N2H4 on the pristine bixbyite In2O3 (111) surface, coverage 0.56 per nm², reacted: split into N2H2 (unbound) and 2 × H (on O), 2 N-H bonds opened; RPBE-D3//r²SCAN+rVV10 (remark: electrons probably enter the slab's conduction band, so it's sensitive to the cell and method; other products may be lower); E_ads for reactive adsorption from the gas phase (negative if exothermic) -1.03 eV
SiHMe3 adsorbed on bare GaN(10-10), coverage 1.01 per nm², reacted: split into SiC2H7 (on N) and CH3 (on Ga), 1 Si-C bond opened; HSE06-D3//r²SCAN+rVV10 (remark: not checked against measurements; other products may be lower); E_ads for reactive adsorption from the gas phase (negative if exothermic) -2.95 eV